First-principles data

Y3CoSn3 (C2/m, #12) by r2SCAN -> mean Y Bader volume 17.6 Å^3, mean Co Bader volume 19.9 Å^3, mean Sn Bader volume 33.5 Å^3
K3Ga3As4 (Pnna, #52) by r2SCAN+rVV10 -> mean K Bader volume 22.4 Å^3, mean Ga Bader volume 16.6 Å^3, mean As Bader volume 36.0 Å^3
Ta2CuZn3 (P63/mmc) by r2SCAN -> mean Ta Bader volume 16.8 Å^3, mean Cu Bader volume 13.3 Å^3, mean Zn Bader volume 12.9 Å^3
Y2Rh6SiB (Fm-3m) by r2SCAN -> mean Y Bader volume 14.2 Å^3, mean Rh Bader volume 19.3 Å^3, mean Si Bader volume 8.5 Å^3, mean B Bader volume 6.0 Å^3
Na4Sc3CrTe8 (R-3m, #166) by r2SCAN+rVV10 -> mean Na Bader volume 10.0 Å^3, mean Sc Bader volume 11.8 Å^3, mean Cr Bader volume 12.9 Å^3, mean Te Bader volume 44.7 Å^3
Zr3Pd2Ga4 (C2/m) by r2SCAN -> mean Zr Bader volume 15.0 Å^3, mean Pd Bader volume 20.5 Å^3, mean Ga Bader volume 17.5 Å^3
NaScSnCl6 (P-31c) by r2SCAN+rVV10 -> mean Na Bader volume 8.8 Å^3, mean Sc Bader volume 9.7 Å^3, mean Sn Bader volume 22.4 Å^3, mean Cl Bader volume 31.9 Å^3
RaV2O6 (C222) by r2SCAN -> mean Ra Bader volume 27.3 Å^3, mean V Bader volume 7.8 Å^3, mean O Bader volume 17.6 Å^3
Ti5VS10 (P-1, #2) by r2SCAN -> mean Ti Bader volume 8.9 Å^3, mean V Bader volume 10.3 Å^3, mean S Bader volume 24.1 Å^3
Fe3Ni4Zn (Pmmm, #47) by r2SCAN -> mean Fe Bader volume 10.7 Å^3, mean Ni Bader volume 11.9 Å^3, mean Zn Bader volume 11.2 Å^3
Y2FeB (R3m, #160) by r2SCAN+rVV10 -> mean Y Bader volume 23.9 Å^3, mean Fe Bader volume 18.8 Å^3, mean B Bader volume 14.6 Å^3
BaCa2CdS4 (Cmcm, #63) by r2SCAN+rVV10 -> mean Ba Bader volume 26.8 Å^3, mean Ca Bader volume 13.6 Å^3, mean Cd Bader volume 18.1 Å^3, mean S Bader volume 32.4 Å^3
C8H5BrO3 (P2_1/c, #14) by r2SCAN+rVV10 -> mean C Bader volume 8.9 Å^3, mean H Bader volume 5.0 Å^3, mean O Bader volume 16.8 Å^3, mean Br Bader volume 33.7 Å^3
Sr3Pt2Bi3 (Cmcm, #63) by r2SCAN+rVV10 -> mean Sr Bader volume 20.2 Å^3, mean Pt Bader volume 30.6 Å^3, mean Bi Bader volume 34.5 Å^3
Y2RuPt3Ga4 (P-4m2, #115) by r2SCAN -> mean Y Bader volume 15.7 Å^3, mean Ru Bader volume 19.9 Å^3, mean Pt Bader volume 25.2 Å^3, mean Ga Bader volume 13.9 Å^3
La6AlGe2 (Immm, #71) by r2SCAN -> mean La Bader volume 30.2 Å^3, mean Al Bader volume 39.9 Å^3, mean Ge Bader volume 30.1 Å^3
Y4InTe2Se (P2/m, #10) by r2SCAN+rVV10 -> mean Y Bader volume 17.2 Å^3, mean In Bader volume 39.9 Å^3, mean Te Bader volume 40.7 Å^3, mean Se Bader volume 33.8 Å^3
CePdCd (P-62m, #189) by r2SCAN -> mean Ce Bader volume 22.2 Å^3, mean Pd Bader volume 24.7 Å^3, mean Cd Bader volume 22.8 Å^3
CuIn2Se3S (P1, #1) by r2SCAN+rVV10 -> mean Cu Bader volume 14.4 Å^3, mean In Bader volume 20.1 Å^3, mean Se Bader volume 30.8 Å^3, mean S Bader volume 27.9 Å^3
FeUI6 (C2/m, #12) by r2SCAN+U+rVV10 -> mean Fe Bader volume 13.2 Å^3, mean U Bader volume 21.4 Å^3, mean I Bader volume 47.1 Å^3
BaSr(CO3)2 (C2/c, #15) by r2SCAN -> mean Ba Bader volume 24.3 Å^3, mean Sr Bader volume 16.8 Å^3, mean C Bader volume 3.4 Å^3, mean O Bader volume 16.2 Å^3
C8H13NO3S (P2_1, #4) by r2SCAN+rVV10 -> mean C Bader volume 7.6 Å^3, mean H Bader volume 6.4 Å^3, mean O Bader volume 16.7 Å^3, mean N Bader volume 10.7 Å^3, mean S Bader volume 4.3 Å^3
PdC8O2N2H10I2 (P-1, #2) by r2SCAN+rVV10 -> mean N Bader volume 11.9 Å^3, mean H Bader volume 6.4 Å^3, mean Pd Bader volume 19.9 Å^3, mean C Bader volume 10.0 Å^3, mean O Bader volume 14.5 Å^3, mean I Bader volume 48.8 Å^3
Na3ScSi2O7 (Pnma) by r2SCAN -> mean Na Bader volume 8.9 Å^3, mean Sc Bader volume 8.3 Å^3, mean Si Bader volume 2.8 Å^3, mean O Bader volume 17.0 Å^3